LiNbO3 [P4mm], +3.38% shear strain between [001] and [110] by PBEsol -> lowest q = 0 optical phonon frequency ν_opt (minus sign if imaginary) 164.2 cm⁻¹
wurtzite InN [P63mc], -4.5% biaxial strain in the (10-10) plane, other dimensions held by r2SCAN -> theoretical direct band gap 0.300 eV; vs expt.: unstrained InN (P63mc): band gap 0.7 eV (300 K, direct)
SiSn [P63mc], +2% uniaxial strain along [1-100] by GFN1-xTB (tight binding) -> elastic strain energy 2.027 meV/atom, axial stress under uniaxial loading (tensile positive) 1.232 GPa
tetragonal Hg2B [P42/mnm, #136] by SCAN (remark: doubtful: it includes the strain energy of another functional's geometry) -> formation energy per atom 0.8 eV per atom